We ran r²SCAN on r²SCAN+rVV10 geometries on a B atom (bonded to 3 I, and to O of the surface) of intact adsorbed BI3 on α-cristobalite SiO2(101) surface with 4.9 single silanol groups per nm² (surface coverage 0.61 nm⁻²) and found that its initial-state Bader charge of B (no core hole) is 1.03 e, its q_Bader(B) with the core hole (hole charge included) is 0.06 e and its screening electrons gained by the adsorbate with the core hole (Bader count, which overstates charge transfer) is 0.34.